Computed values

When Sn2Ge9Si in P3m1 is calculated with r²SCAN, the average volume per atom is 25 A^3/atom.
When In3Ga2AlAs6 (indium gallium aluminum arsenide) in P-4m2, no. 115 is calculated with PBEsol, the average volume per atom is 25 A^3/atom.
When ordered ZrGa0.5Al1.5 in R-3m, no. 166 is calculated with PBEsol, the average volume per atom is 17 A^3/atom.
When GdAgO in P4/nmm is calculated with PBEsol, the average volume per atom is 18 A^3/atom.
We ran HSE06 on intermetallic Cr2Mn in Cmcm, no. 63 (ε_biax = +0.8% in the (010) plane) and found that its average volume per atom is 11 A^3/atom.
When intermetallic InRhPdZn in F-43m, no. 216 is calculated with HSE06, the average volume per atom is 15 A^3/atom.
We ran HSE06 on intermetallic HfZr2Ti3Al6 in C2/m, no. 12 and found that its average volume per atom is 18 A^3/atom.
We ran r2SCAN+rVV10 on RaAlInTe4 (radium aluminum indium telluride) in I222, no. 23 (uniaxial [100] strain of -2.4%) and found that its average volume per atom is 37 A^3/atom.